Crystal	Symmetry	System	Functional	Remark	Result
GaAlAs2	P3m1	(11-20) surface, 16.0 Å film	SevenNet-l3i5 (machine-learned potential)	-	surface formation energy 0.6 J/m^2
L12 Co₃Ta	-	(1 1 1) facet, 10.5 Å film	GGA-PBE	-	surface formation energy 2.7 J/m^2
AlGa₂N₃	P6₃mc, #186	Si(Ga) center (site 1 of 2), 1 in 12	PW91	doubtful: it includes the strain energy of another functional's geometry	substitutional energy 0.2 eV
TaNb2C3	Immm	(001) surface, 19.0 Å film	GGA-PBEsol	-	theoretical band gap 0.0 eV